Relaxed structures from a DFT study of Al on Hf's site next to Ta on Hf's site in HfO2 (Pca21)

They can include metastable forms and reference structures, such as a clean host or a free molecule. Learned potentials proposed many of the starting structures, and made any amorphous part.

A periodic cell (AlHf46O96Ta, charge +1, net moment 1 μB), relaxed in HSE06:
144
Lattice="-5.245 -10.0681 5.0615 -5.245 5.0341 -10.1229 5.245 -5.0341 -10.1229" pbc="T T T"
Hf -0.183 -1.178 -17.705
O -1.421 -4.846 -16.463
O -1.462 0.181 -16.428
O -0.717 -2.171 -15.901
Hf -2.453 -6.208 -15.185
Hf 0.151 -3.848 -15.179
Hf -2.472 -1.175 -15.163
O -3.834 -5.217 -13.923
O -1.213 -4.855 -13.92
O -3.796 -0.137 -13.907
O -1.193 0.184 -13.896
O -4.538 -7.891 -13.368
O -1.903 -7.228 -13.395
O 0.707 -2.859 -13.377
O -4.527 -2.84 -13.392
O -1.913 -2.173 -13.371
Hf -2.797 -8.887 -12.631
Hf -5.432 -6.22 -12.64
Hf -0.177 -6.22 -12.646
Hf -2.796 -3.861 -12.644
Hf 2.459 -3.851 -12.636
Hf -0.161 -1.174 -12.634
Hf -2.768 1.194 -12.621
O -4.055 -10.257 -11.373
O -1.422 -9.903 -11.381
O -4.052 -5.216 -11.39
O 1.213 -5.225 -11.374
O -1.413 -4.857 -11.393
O 3.835 -4.842 -11.376
O -4.026 -0.196 -11.382
O -1.408 0.182 -11.364
O -0.717 -7.226 -10.876
O 1.909 -2.839 -10.869
O -5.969 -2.182 -10.908
O -3.347 -7.889 -10.847
O -5.993 -7.228 -10.842
O -3.325 -2.871 -10.83
O -0.706 -2.173 -10.84
O -3.325 2.181 -10.831
Hf -2.463 -11.251 -10.112
Hf -5.085 -8.895 -10.102
Hf 0.174 -8.889 -10.12
Hf -2.45 -6.215 -10.112
Hf 2.795 -6.204 -10.105
Hf 0.171 -3.864 -10.125
Hf -5.095 -3.848 -10.133
Hf -2.456 -1.184 -10.114
Hf -5.06 1.181 -10.119
O -1.211 -9.894 -8.856
O -3.847 -5.233 -8.859
O -6.463 -4.839 -8.857
O -1.203 -4.837 -8.864
O -6.458 0.186 -8.893
O -3.822 -10.256 -8.846
O 1.41 -5.224 -8.814
O 4.032 -4.848 -8.841
O -3.824 -0.187 -8.845
O -1.195 0.191 -8.847
O -1.895 -7.236 -8.356
O 0.725 -2.835 -8.367
O -1.907 -12.248 -8.314
O -4.529 -7.895 -8.299
O 0.697 -7.892 -8.317
O -7.157 -7.199 -8.31
O 3.332 -7.215 -8.315
O -4.544 -2.855 -8.321
O -7.158 -2.171 -8.339
O -1.891 -2.174 -8.293
O -4.53 2.167 -8.298
Hf -0.166 -11.246 -7.583
Hf -2.769 -8.894 -7.609
Hf 2.438 -8.891 -7.603
Hf -5.419 -6.202 -7.591
Hf -2.808 -3.864 -7.623
Hf -8.036 -3.849 -7.582
Hf -5.421 -1.165 -7.6
Hf -0.136 -1.174 -7.636
Hf -2.791 1.161 -7.564
Hf -0.169 -6.187 -7.548
Hf 2.384 -3.852 -7.527
O -1.634 -5.078 -6.44
O -4.028 -10.193 -6.311
O 1.212 -10.249 -6.331
O -1.415 -9.87 -6.316
O -9.276 -5.22 -6.312
O -4.081 -5.221 -6.294
O -6.666 -4.842 -6.32
O -4.049 -0.191 -6.31
O -1.407 0.044 -6.31
O 1.081 -5.123 -6.243
O -0.708 -12.233 -5.766
O 1.884 -7.862 -5.815
O -3.296 -7.779 -5.757
O -5.957 -7.217 -5.793
O -8.577 -2.851 -5.789
O -3.231 -2.866 -5.789
O -0.574 -2.497 -5.757
O -5.931 -2.177 -5.799
O -3.321 2.151 -5.77
O -0.747 -7.209 -5.731
O 1.802 -2.835 -5.701
Hf 0.173 -8.902 -5.052
Ta -2.434 -6.187 -5.086
Hf -5.076 -3.853 -5.058
Hf 0.164 -13.931 -5.043
Hf -2.451 -11.249 -5.043
Hf -5.092 -8.878 -5.048
Hf -7.693 -6.201 -5.046
Hf -2.5 -1.161 -4.994
Al 0.412 -3.9 -4.825
O -1.092 -4.841 -3.985
O -3.833 -10.241 -3.785
O -1.215 -9.87 -3.783
O -9.062 -5.213 -3.781
O -3.719 -5.234 -3.847
O -6.404 -4.871 -3.793
O -3.839 -0.187 -3.785
O -1.207 0.174 -3.793
O -4.528 -7.89 -3.254
O -1.926 -7.152 -3.329
O -4.513 -2.864 -3.277
O -1.941 -12.241 -3.223
O -7.158 -7.225 -3.249
O 0.701 -2.883 -3.235
O -1.913 -2.151 -3.231
Hf -0.144 -6.165 -2.588
Hf -2.781 -8.867 -2.528
Hf -5.419 -6.234 -2.505
Hf -2.76 -3.839 -2.544
Hf -0.151 -1.194 -2.51
O -4.052 -10.264 -1.262
O -1.429 -9.882 -1.261
O -4.031 -5.216 -1.294
O -1.392 -4.846 -1.334
O -3.338 -7.889 -0.736
O -5.973 -7.25 -0.743
O -3.322 -2.864 -0.733
O -0.705 -2.171 -0.705
Hf -2.463 -11.233 0.019
Hf -5.073 -8.903 0.019
Hf -2.441 -6.202 -0.025
O -3.836 -5.225 1.249
O -3.836 -10.252 1.277
O -4.539 -7.893 1.803

A periodic cell (AlHf46O96Ta), relaxed in HSE06:
144
Lattice="-5.245 -10.0681 5.0615 -5.245 5.0341 -10.1229 5.245 -5.0341 -10.1229" pbc="T T T"
Hf -0.182 -1.188 -17.695
O -1.424 -4.844 -16.464
O -1.458 0.167 -16.429
O -0.719 -2.181 -15.894
Hf -2.459 -6.204 -15.185
Hf 0.172 -3.867 -15.184
Hf -2.484 -1.161 -15.155
O -3.833 -5.207 -13.919
O -1.211 -4.852 -13.925
O -3.813 -0.128 -13.922
O -1.195 0.188 -13.897
O -4.533 -7.888 -13.367
O -1.903 -7.224 -13.397
O 0.71 -2.866 -13.38
O -4.525 -2.828 -13.395
O -1.917 -2.165 -13.37
Hf -0.164 -6.215 -12.659
Hf 2.457 -3.877 -12.657
Hf -2.794 -8.888 -12.633
Hf -5.424 -6.214 -12.638
Hf -2.793 -3.854 -12.64
Hf -0.16 -1.178 -12.636
Hf -2.782 1.183 -12.642
O -4.053 -10.251 -11.372
O -1.421 -9.896 -11.374
O -4.043 -5.211 -11.388
O 1.218 -5.227 -11.379
O -1.406 -4.855 -11.397
O 3.834 -4.838 -11.372
O -4.032 -0.191 -11.397
O -1.413 0.18 -11.365
O -0.709 -7.218 -10.873
O 1.911 -2.843 -10.87
O -5.967 -2.176 -10.915
O -0.707 -2.182 -10.85
O -3.334 -7.89 -10.842
O -5.956 -7.214 -10.837
O -3.325 -2.868 -10.832
O -3.333 2.18 -10.846
Hf -2.46 -11.253 -10.108
Hf -5.081 -8.89 -10.102
Hf 0.173 -8.884 -10.117
Hf -2.443 -6.209 -10.109
Hf 2.798 -6.205 -10.105
Hf 0.178 -3.864 -10.124
Hf -5.097 -3.841 -10.134
Hf -2.448 -1.184 -10.11
Hf -5.062 1.179 -10.125
O -3.842 -5.228 -8.851
O -1.198 -4.837 -8.863
O -3.83 -0.186 -8.862
O -6.459 0.187 -8.893
O -3.823 -10.257 -8.842
O -1.211 -9.893 -8.848
O 1.415 -5.229 -8.819
O 4.039 -4.854 -8.837
O -6.454 -4.838 -8.849
O -1.195 0.161 -8.825
O -1.898 -7.238 -8.354
O 0.722 -2.84 -8.359
O -1.909 -12.254 -8.313
O -4.529 -7.897 -8.298
O 0.693 -7.888 -8.312
O -7.156 -7.201 -8.304
O 3.333 -7.217 -8.315
O -4.559 -2.853 -8.328
O -7.164 -2.17 -8.346
O -1.92 -2.181 -8.3
O -4.531 2.167 -8.308
Hf -0.171 -11.249 -7.578
Hf -2.773 -8.892 -7.601
Hf 2.434 -8.887 -7.603
Hf -5.424 -6.212 -7.585
Hf -2.825 -3.857 -7.601
Hf -8.035 -3.847 -7.582
Hf -5.423 -1.163 -7.6
Hf -2.789 1.148 -7.57
Hf -0.171 -6.176 -7.544
Hf 2.392 -3.848 -7.518
Hf -0.168 -1.248 -7.513
O -1.658 -5.089 -6.444
O -4.037 -10.199 -6.307
O 1.208 -10.24 -6.327
O -1.423 -9.87 -6.31
O -9.28 -5.217 -6.311
O -4.1 -5.24 -6.283
O 1.042 -5.072 -6.26
O -6.677 -4.85 -6.314
O -4.041 -0.196 -6.332
O -1.41 0.117 -6.296
O -0.705 -12.229 -5.76
O -3.299 -7.787 -5.751
O 1.874 -7.841 -5.823
O -5.958 -7.229 -5.779
O -3.351 -2.881 -5.792
O -8.585 -2.848 -5.788
O -5.967 -2.177 -5.807
O -3.326 2.164 -5.781
O -0.751 -7.202 -5.726
O 1.891 -2.847 -5.719
O -0.679 -2.345 -5.745
Ta -2.453 -6.187 -5.083
Hf -5.101 -3.851 -5.059
Hf 0.161 -13.931 -5.041
Hf -2.462 -11.25 -5.033
Hf -5.101 -8.905 -5.017
Hf 0.168 -8.893 -5.048
Hf -7.696 -6.214 -5.043
Hf -2.412 -1.251 -5.039
Al 0.352 -3.727 -4.908
O -1.129 -4.805 -3.989
O -3.815 -10.234 -3.778
O -1.207 -9.865 -3.779
O -9.064 -5.215 -3.78
O -3.746 -5.247 -3.841
O -6.426 -4.875 -3.78
O -3.826 -0.209 -3.802
O -1.195 0.173 -3.783
O -1.928 -7.144 -3.332
O -4.532 -2.884 -3.259
O 0.707 -2.857 -3.263
O -1.93 -12.241 -3.223
O -4.531 -7.89 -3.241
O -7.157 -7.233 -3.247
O -1.92 -2.153 -3.21
Hf -0.148 -6.136 -2.62
Hf -2.768 -3.849 -2.552
Hf -2.784 -8.874 -2.526
Hf -5.421 -6.231 -2.502
Hf -0.149 -1.185 -2.513
O -4.031 -10.247 -1.255
O -1.42 -9.881 -1.259
O -4.029 -5.213 -1.29
O -1.391 -4.84 -1.338
O -3.338 -7.881 -0.733
O -5.964 -7.23 -0.726
O -3.318 -2.868 -0.724
O -0.701 -2.168 -0.706
Hf -2.459 -11.241 0.016
Hf -5.073 -8.902 0.019
Hf -2.438 -6.202 -0.029
O -3.826 -10.244 1.278
O -3.836 -5.223 1.252
O -4.54 -7.891 1.812

A periodic cell (AlHf46O96Ta, charge -1, net moment 1 μB), relaxed in HSE06:
144
Lattice="-5.245 -10.0681 5.0615 -5.245 5.0341 -10.1229 5.245 -5.0341 -10.1229" pbc="T T T"
Hf -0.158 -1.091 -17.798
O -1.394 0.198 -16.499
O -1.422 -4.848 -16.443
O -0.714 -2.168 -15.959
Hf -2.46 -6.211 -15.167
Hf 0.154 -3.837 -15.19
Hf -2.439 -1.167 -15.207
Al -4.908 -8.754 -15.011
O -3.826 -5.209 -13.907
O -1.207 -4.839 -13.91
O -3.829 -0.195 -13.922
O -1.21 0.185 -13.944
O -4.533 -7.877 -13.377
O -1.916 -7.198 -13.364
O -4.542 -2.861 -13.37
O 0.689 -2.849 -13.395
O -1.92 -2.171 -13.397
Hf -0.172 -1.171 -12.656
Hf -2.809 1.179 -12.662
Hf -2.782 -8.882 -12.641
Hf -5.403 -6.215 -12.635
Hf -0.171 -6.208 -12.64
Hf 2.43 -3.88 -12.644
Hf -2.791 -3.849 -12.643
O 3.617 -5.091 -11.524
O -4.03 -10.256 -11.396
O -1.41 -9.885 -11.369
O -4.042 -5.216 -11.373
O 1.128 -5.199 -11.371
O -1.444 -4.851 -11.376
O -4.037 -0.178 -11.387
O -1.421 0.19 -11.401
O -0.722 -2.178 -10.864
O -3.353 2.212 -10.877
O -3.335 -7.891 -10.842
O -5.942 -7.198 -10.821
O -0.726 -7.22 -10.837
O -3.342 -2.851 -10.845
O 1.895 -2.867 -10.85
O -5.953 -2.173 -10.822
Hf -2.442 -11.251 -10.105
Hf -5.065 -8.891 -10.122
Hf 0.172 -8.892 -10.099
Hf -2.457 -6.213 -10.107
Ta 2.808 -6.201 -10.109
Hf -5.09 -3.866 -10.103
Hf 0.152 -3.862 -10.117
Hf -2.458 -1.17 -10.125
Hf -5.084 1.174 -10.12
O 4.099 -4.733 -8.981
O -3.827 -10.251 -8.863
O -3.834 -0.179 -8.854
O -1.214 0.188 -8.87
O -1.196 -9.906 -8.825
O -3.833 -5.22 -8.842
O 1.415 -5.249 -8.846
O -6.456 -4.852 -8.837
O -1.212 -4.855 -8.846
O -6.458 0.204 -8.844
O 3.323 -7.137 -8.351
O -1.92 -12.254 -8.297
O -4.531 -7.901 -8.303
O 0.715 -7.895 -8.3
O -7.155 -7.217 -8.313
O -1.911 -7.224 -8.309
O -4.54 -2.856 -8.308
O 0.717 -2.864 -8.325
O -7.179 -2.173 -8.281
O -1.91 -2.182 -8.333
O -4.533 2.213 -8.345
Hf -2.782 -8.915 -7.573
Hf 2.456 -8.878 -7.586
Hf -5.427 -6.219 -7.575
Hf -0.167 -6.209 -7.582
Hf -2.797 -3.856 -7.58
Hf 2.476 -3.867 -7.632
Hf -5.428 -1.178 -7.579
Hf -0.166 -1.178 -7.604
Hf -2.802 1.185 -7.586
Hf -0.173 -11.31 -7.521
Hf -8.103 -3.852 -7.52
O -4.04 -10.258 -6.335
O 1.212 -10.249 -6.317
O -1.41 -9.948 -6.295
O -4.047 -5.219 -6.314
O 1.219 -5.217 -6.328
O -9.424 -5.097 -6.259
O -6.699 -4.865 -6.311
O -1.417 -4.856 -6.32
O -4.048 -0.173 -6.33
O -1.411 0.183 -6.347
O -3.322 -7.9 -5.779
O 1.914 -7.888 -5.786
O -5.962 -7.208 -5.77
O -0.712 -7.226 -5.786
O -3.34 -2.852 -5.796
O 1.93 -2.869 -5.783
O -5.962 -2.181 -5.78
O -0.706 -2.183 -5.82
O -3.325 2.171 -5.778
O -0.678 -12.405 -5.734
O -8.606 -2.854 -5.714
Hf -5.072 -8.896 -5.066
Hf 0.178 -3.847 -5.052
Hf -2.444 -1.175 -5.059
Hf -2.412 -11.318 -5.035
Hf 0.172 -8.896 -5.045
Hf -7.741 -6.188 -5.041
Hf -2.451 -6.21 -5.046
Hf -5.078 -3.856 -5.045
O -3.828 -10.267 -3.807
O -1.195 -9.886 -3.782
O -9.072 -5.152 -3.802
O -3.827 -5.22 -3.782
O -1.199 -4.87 -3.794
O -6.45 -4.843 -3.782
O -3.836 -0.195 -3.796
O -1.201 0.192 -3.82
O -4.541 -7.901 -3.254
O -7.172 -7.193 -3.25
O -1.913 -7.223 -3.252
O -4.542 -2.857 -3.263
O 0.704 -2.86 -3.258
O -1.899 -2.215 -3.323
O -1.931 -12.203 -3.198
Hf -2.79 -8.911 -2.535
Hf -5.411 -6.211 -2.522
Hf -0.174 -6.214 -2.518
Hf -2.784 -3.839 -2.513
Hf -0.183 -1.147 -2.481
O -4.033 -10.265 -1.262
O -1.425 -4.874 -1.26
O -1.418 -9.875 -1.249
O -4.043 -5.217 -1.246
O -3.351 -2.823 -0.755
O -3.33 -7.894 -0.74
O -5.956 -7.221 -0.73
O -0.745 -2.231 -0.734
Hf -2.454 -11.245 0.016
Hf -5.072 -8.903 -0.005
Hf -2.469 -6.222 0.022
O -3.831 -10.261 1.297
O -3.817 -5.207 1.284
O -4.529 -7.877 1.767

A periodic cell (AlHf46O96Ta, charge +1, net moment 1 μB), relaxed in DD-r2SCAN (21.2% exact exchange):
144
Lattice="-5.2256 -10.0338 5.043 -5.2256 5.0169 -10.086 5.2256 -5.0169 -10.086" pbc="T T T"
Hf -0.18 -1.168 -17.641
O -1.407 -4.822 -16.402
O -1.443 0.184 -16.369
O -0.707 -2.155 -15.83
Hf -2.444 -6.183 -15.129
Hf 0.151 -3.835 -15.123
Hf -2.461 -1.167 -15.108
O -3.827 -5.203 -13.872
O -1.216 -4.83 -13.87
O -3.787 -0.139 -13.854
O -1.194 0.192 -13.847
O -4.525 -7.869 -13.308
O -1.9 -7.193 -13.334
O 0.699 -2.855 -13.314
O -4.515 -2.835 -13.332
O -1.911 -2.155 -13.309
Hf -2.782 -8.858 -12.587
Hf -5.408 -6.194 -12.594
Hf -0.173 -6.194 -12.6
Hf -2.783 -3.848 -12.598
Hf 2.451 -3.838 -12.59
Hf -0.157 -1.165 -12.588
Hf -2.755 1.19 -12.575
O -1.397 -4.831 -11.352
O -4.027 -10.227 -11.333
O -1.404 -9.86 -11.341
O -4.027 -5.202 -11.349
O 1.218 -5.211 -11.332
O 3.83 -4.817 -11.336
O -4.003 -0.199 -11.341
O -1.394 0.19 -11.325
O -5.941 -2.167 -10.857
O -3.323 -7.87 -10.795
O -5.955 -7.193 -10.791
O -0.705 -7.19 -10.823
O -3.307 -2.866 -10.778
O 1.91 -2.834 -10.816
O -0.695 -2.154 -10.785
O -3.306 2.168 -10.781
Hf -2.451 -11.209 -10.076
Hf -5.064 -8.866 -10.066
Hf 0.175 -8.859 -10.084
Hf -2.439 -6.19 -10.077
Hf 2.784 -6.177 -10.066
Hf -5.077 -3.838 -10.096
Hf 0.172 -3.85 -10.086
Hf -2.448 -1.175 -10.079
Hf -5.043 1.177 -10.082
O -6.441 0.192 -8.86
O -3.813 -10.225 -8.814
O -1.211 -9.853 -8.825
O -3.838 -5.218 -8.827
O 1.399 -5.207 -8.78
O -6.445 -4.817 -8.825
O -1.205 -4.812 -8.832
O 4.011 -4.822 -8.808
O -3.817 -0.189 -8.813
O -1.199 0.202 -8.82
O -1.904 -12.198 -8.272
O -4.517 -7.874 -8.257
O 0.69 -7.869 -8.274
O -7.135 -7.164 -8.264
O -1.892 -7.2 -8.313
O 3.315 -7.181 -8.272
O -4.534 -2.851 -8.279
O 0.714 -2.829 -8.318
O -7.137 -2.155 -8.297
O -1.891 -2.156 -8.25
O -4.518 2.154 -8.256
Hf -0.162 -11.204 -7.557
Hf -2.756 -8.862 -7.582
Hf 2.431 -8.861 -7.575
Hf -5.397 -6.178 -7.564
Hf -2.797 -3.851 -7.597
Hf -8.004 -3.838 -7.557
Hf -5.399 -1.157 -7.572
Hf -0.137 -1.158 -7.619
Hf -0.166 -6.161 -7.522
Hf 2.378 -3.834 -7.491
Hf -2.78 1.16 -7.537
O -1.616 -5.043 -6.412
O -4.003 -10.162 -6.289
O 1.217 -10.218 -6.308
O -1.4 -9.828 -6.295
O -9.232 -5.206 -6.291
O -4.054 -5.209 -6.271
O -6.631 -4.817 -6.298
O -4.025 -0.194 -6.287
O -1.394 0.052 -6.288
O 1.083 -5.111 -6.216
O 1.884 -7.84 -5.782
O -5.928 -7.181 -5.759
O -3.218 -2.863 -5.758
O -8.538 -2.847 -5.757
O -5.903 -2.159 -5.764
O -0.697 -12.182 -5.733
O -3.278 -7.757 -5.726
O -0.74 -7.174 -5.699
O 1.819 -2.845 -5.659
O -0.604 -2.476 -5.712
O -3.3 2.137 -5.736
Ta -2.424 -6.158 -5.069
Hf 0.165 -13.883 -5.025
Hf -2.44 -11.205 -5.026
Hf 0.173 -8.871 -5.035
Hf -5.069 -8.844 -5.033
Hf -7.664 -6.176 -5.029
Hf -5.057 -3.839 -5.04
Hf -2.493 -1.155 -4.979
Al 0.422 -3.888 -4.803
O -1.094 -4.814 -3.966
O -3.825 -10.207 -3.775
O -1.217 -9.828 -3.771
O -9.036 -5.199 -3.769
O -3.715 -5.22 -3.831
O -6.388 -4.844 -3.779
O -3.833 -0.19 -3.771
O -1.209 0.18 -3.781
O -1.924 -7.119 -3.305
O -4.501 -2.861 -3.253
O -1.939 -12.189 -3.198
O -4.516 -7.869 -3.231
O -7.137 -7.189 -3.225
O 0.692 -2.875 -3.218
O -1.913 -2.133 -3.205
Hf -0.142 -6.142 -2.577
Hf -2.767 -8.837 -2.518
Hf -5.395 -6.206 -2.499
Hf -2.745 -3.827 -2.536
Hf -0.15 -1.185 -2.499
O -4.034 -10.243 -1.257
O -1.417 -9.845 -1.258
O -4.005 -5.203 -1.289
O -1.377 -4.822 -1.327
O -3.318 -7.872 -0.722
O -5.942 -7.216 -0.731
O -3.301 -2.86 -0.718
O -0.695 -2.154 -0.69
Hf -2.455 -11.203 0.017
Hf -5.054 -8.875 0.017
Hf -2.433 -6.179 -0.024
O -3.828 -5.212 1.244
O -3.828 -10.223 1.27
O -4.527 -7.873 1.807

A periodic cell (AlHf46O96Ta), relaxed in DD-r2SCAN (21.2% exact exchange):
144
Lattice="-5.2256 -10.0338 5.043 -5.2256 5.0169 -10.086 5.2256 -5.0169 -10.086" pbc="T T T"
Hf -0.18 -1.179 -17.631
O -1.409 -4.819 -16.404
O -1.442 0.176 -16.37
O -0.711 -2.163 -15.824
Hf -2.45 -6.178 -15.129
Hf 0.171 -3.853 -15.13
Hf -2.479 -1.149 -15.104
O -3.827 -5.193 -13.867
O -1.215 -4.826 -13.874
O -3.809 -0.125 -13.873
O -1.199 0.196 -13.848
O -4.522 -7.866 -13.306
O -1.902 -7.189 -13.336
O 0.7 -2.861 -13.32
O -4.515 -2.824 -13.334
O -1.918 -2.145 -13.31
Hf -2.782 -8.858 -12.588
Hf -5.402 -6.188 -12.592
Hf -0.162 -6.189 -12.613
Hf 2.449 -3.863 -12.612
Hf -2.781 -3.839 -12.594
Hf -0.16 -1.169 -12.591
Hf -2.77 1.18 -12.596
O -1.392 -4.83 -11.355
O -4.008 -0.195 -11.356
O -4.028 -10.221 -11.331
O -1.406 -9.853 -11.334
O -4.019 -5.198 -11.346
O 1.221 -5.213 -11.339
O 3.827 -4.813 -11.332
O -1.399 0.189 -11.325
O -5.938 -2.159 -10.862
O -3.315 -7.868 -10.791
O -5.928 -7.18 -10.785
O -0.699 -7.183 -10.821
O -3.306 -2.863 -10.78
O 1.911 -2.838 -10.82
O -0.698 -2.165 -10.801
O -3.314 2.167 -10.793
Hf -2.45 -11.209 -10.072
Hf -5.062 -8.86 -10.067
Hf 0.173 -8.853 -10.081
Hf -2.435 -6.184 -10.072
Hf 2.787 -6.18 -10.068
Hf 0.177 -3.851 -10.088
Hf -5.076 -3.828 -10.096
Hf -2.439 -1.175 -10.075
Hf -5.044 1.175 -10.088
O -6.442 0.195 -8.86
O -3.816 -10.225 -8.811
O -1.213 -9.851 -8.818
O -3.833 -5.213 -8.817
O 1.402 -5.214 -8.789
O -6.437 -4.814 -8.818
O -1.201 -4.811 -8.83
O 4.015 -4.827 -8.804
O -3.823 -0.189 -8.83
O -1.198 0.17 -8.794
O -1.908 -12.202 -8.272
O -4.518 -7.874 -8.257
O 0.685 -7.867 -8.27
O -7.135 -7.166 -8.261
O -1.896 -7.204 -8.313
O 3.314 -7.182 -8.272
O -4.547 -2.848 -8.285
O 0.716 -2.835 -8.319
O -7.142 -2.153 -8.302
O -1.918 -2.163 -8.259
O -4.52 2.154 -8.265
Hf -0.17 -11.206 -7.551
Hf -2.762 -8.861 -7.573
Hf 2.427 -8.857 -7.575
Hf -5.402 -6.186 -7.557
Hf -8.004 -3.834 -7.554
Hf -2.81 -3.842 -7.572
Hf -5.401 -1.155 -7.571
Hf -0.169 -6.153 -7.517
Hf 2.385 -3.836 -7.492
Hf -0.164 -1.237 -7.489
Hf -2.777 1.145 -7.542
O -1.642 -5.062 -6.416
O -4.014 -10.169 -6.284
O 1.212 -10.21 -6.304
O -1.409 -9.829 -6.288
O -9.238 -5.202 -6.288
O -4.075 -5.227 -6.259
O -6.643 -4.825 -6.291
O -4.015 -0.201 -6.308
O -1.395 0.125 -6.274
O 1.053 -5.066 -6.237
O 1.873 -7.821 -5.79
O -3.332 -2.877 -5.758
O -8.547 -2.843 -5.754
O -5.938 -2.16 -5.773
O -0.696 -12.178 -5.727
O -3.283 -7.766 -5.72
O -5.93 -7.194 -5.746
O -0.744 -7.17 -5.693
O 1.888 -2.846 -5.684
O -0.671 -2.332 -5.715
O -3.306 2.151 -5.748
Ta -2.444 -6.16 -5.064
Hf 0.16 -13.882 -5.022
Hf -2.454 -11.207 -5.016
Hf -5.08 -8.873 -5.001
Hf 0.167 -8.863 -5.03
Hf -7.669 -6.189 -5.025
Hf -5.082 -3.837 -5.04
Hf -2.402 -1.241 -5.023
Al 0.35 -3.712 -4.882
O -1.134 -4.778 -3.97
O -3.809 -10.204 -3.763
O -1.21 -9.824 -3.766
O -9.039 -5.201 -3.766
O -3.743 -5.233 -3.825
O -6.411 -4.849 -3.767
O -3.819 -0.212 -3.789
O -1.198 0.181 -3.771
O -1.927 -7.11 -3.306
O -1.928 -12.189 -3.199
O -4.519 -7.867 -3.219
O -7.136 -7.197 -3.223
O -4.521 -2.88 -3.235
O 0.698 -2.85 -3.238
O -1.919 -2.135 -3.188
Hf -0.147 -6.113 -2.608
Hf -2.772 -8.844 -2.516
Hf -5.398 -6.203 -2.495
Hf -2.754 -3.836 -2.544
Hf -0.148 -1.174 -2.503
O -1.406 -9.84 -1.255
O -4.005 -5.199 -1.286
O -1.377 -4.815 -1.331
O -4.008 -10.216 -1.25
O -3.318 -7.86 -0.718
O -5.934 -7.194 -0.713
O -3.299 -2.863 -0.71
O -0.692 -2.151 -0.691
Hf -2.45 -11.2 0.016
Hf -5.054 -8.871 0.018
Hf -2.43 -6.176 -0.027
O -3.829 -5.209 1.248
O -3.819 -10.212 1.273
O -4.529 -7.869 1.817
